Simulation summary

amorphous 3:1:2 indium-gallium-zinc oxide, O atom (bonded to 1 In, 1 Ga and 2 Zn at 1.94 to 2.19 Å), melt-quench model no. 2, without defects; LAK on r2SCAN geometries (remark: such values missed their lab check; a learned potential made the glass); quadrupole coupling C_Q of ¹⁷O: -3.43 MHz
amorphous 2:1:3 indium-gallium-zinc oxide, O atom (bonded to 2 In and 1 Zn; to 3 In and 1 Zn without the defect; 3.72 Å from the defect) at interstitial H (charge -1; as a hydroxyl; nearest metals Zn at 2.4 Å, Zn at 2.6 Å, In at 2.7 Å, In at 2.7 Å and Zn at 2.8 Å); LAK on r2SCAN geometries (remark: such values missed their lab check; a learned potential made the glass; it may ionize in a larger cell; metals trap two of the electrons, and in HSE06 such forms are almost never as stable as charge +1; includes a lasting rearrangement of the glass); quadrupole coupling C_Q of ¹⁷O: 3.74 MHz
glassy InGaZnO<sub>4</sub>, O atom (bonded to 1 Ga and 3 Zn; 2.67 Å from the defect) at an O vacancy holding two H (charge +2; as one H on metal and a hydroxyl; the missing O was bonded to 3 In and 1 Zn; nearest metals In at 1.8 Å, Zn at 2.0 Å, In at 2.4 Å, In at 2.6 Å and Ga at 3.5 Å); HSE06 on r2SCAN geometries (remark: such values missed their lab check; a learned potential made the glass; includes a lasting rearrangement of the glass); quadrupole coupling C_Q of ¹⁷O: -3.86 MHz
amorphous 2:1:2 indium-gallium-zinc oxide, O atom (bonded to 1 In, 1 Ga and 2 Zn at 1.82 to 2.33 Å), melt-quench model no. 4, without defects; HSE06 on r2SCAN geometries (remark: such values missed their lab check; a learned potential made the glass); quadrupole coupling C_Q of ¹⁷O: 3.70 MHz
amorphous 1:1:4 indium-gallium-zinc oxide, O atom (bonded to 1 In and 3 Zn; 3.25 Å from the defect) at an O vacancy holding one H (charge +1; as H on metal; the missing O was bonded to 4 Zn; nearest metals Zn at 1.9 Å, Zn at 2.1 Å, Zn at 2.4 Å, Zn at 2.8 Å and Zn at 2.9 Å); r2SCAN (remark: such values missed their lab check; a learned potential made the glass); quadrupole coupling C_Q of ¹⁷O: -1.95 MHz; field-gradient asymmetry η: 0.85
amorphous 2:2:1 indium-gallium-zinc oxide, O atom (bonded to 2 In and 1 Ga; 3.16 Å from the defect) at interstitial H (charge -1; as a hydroxyl; nearest metals Ga at 2.5 Å, In at 2.7 Å, Ga at 3.2 Å, In at 3.2 Å and Ga at 3.5 Å); r2SCAN (remark: such values missed their lab check; a learned potential made the glass; it may ionize in a larger cell; metals trap two of the electrons, and in HSE06 such forms are almost never as stable as charge +1; includes a lasting rearrangement of the glass); quadrupole coupling C_Q of ¹⁷O: 4.97 MHz; field-gradient asymmetry η: 0.86
amorphous In-Ga-O with In:Ga = 3:1, O atom (bonded to 4 In; 2.34 Å from the defect) at an O vacancy (charge +2; the missing O was bonded to 4 In; nearest metals In at 2.4 Å, In at 2.5 Å, In at 2.6 Å, In at 3.1 Å and In at 3.2 Å); HSE06 on r2SCAN geometries (remark: such values missed their lab check; a learned potential made the glass; includes a lasting rearrangement of the glass); quadrupole coupling C_Q of ¹⁷O: -2.09 MHz
amorphous 4:2:3 indium-gallium-zinc oxide, O atom (bonded to 1 In and 2 Ga; 3.24 Å from the defect) at interstitial H (charge -1; as H on metal; nearest metals Zn at 1.8 Å, In at 1.9 Å, Zn at 3.0 Å, Zn at 3.1 Å and In at 3.2 Å); LAK on r2SCAN geometries (remark: such values missed their lab check; a learned potential made the glass; usually not the lowest form at this charge); quadrupole coupling C_Q of ¹⁷O: 4.70 MHz
amorphous Ga-Zn oxide (Ga:Zn = 1:1), O atom (bonded to 1 Ga and 3 Zn at 1.82 to 2.05 Å), defect-free, quenched sample 1; LAK on r2SCAN geometries (remark: such values missed their lab check; a learned potential made the glass); quadrupole coupling C_Q of ¹⁷O: -2.52 MHz
amorphous In-Ga-O with In:Ga = 2:1, O atom (bonded to 2 In and 1 Ga at 1.86 to 2.10 Å), melt-quench model no. 1, without defects; HSE06 on r2SCAN geometries (remark: such values missed their lab check; a learned potential made the glass); quadrupole coupling C_Q of ¹⁷O: 5.76 MHz
glassy Ga<sub>2</sub>O<sub>3</sub>, O atom (bonded to 3 Ga at 1.82 to 1.96 Å), melt-quench model no. 3, without defects; r2SCAN with semicore states (remark: such values missed their lab check; a learned potential made the glass); quadrupole coupling C_Q of ¹⁷O: 4.94 MHz
amorphous Ga-Zn-O with Ga:Zn = 2:1, O atom (bonded to 3 Ga at 1.85 to 1.91 Å), melt-quench model no. 2, without defects; LAK on r2SCAN geometries (remark: such values missed their lab check; a learned potential made the glass); quadrupole coupling C_Q of ¹⁷O: 5.73 MHz